Simulation summary

Calculations on tetragonal Zr2TiGa3 (P4/mmm, no. 123) with DFT-HSE06 yield a volume of 17.8 Å³/atom.
Calculations on tetragonal Pd5Cu4 (I4/mmm, no. 139) ((100)-plane biaxial strain: -1%) with EAM (force field) yield a volume of 13.5 Å³/atom.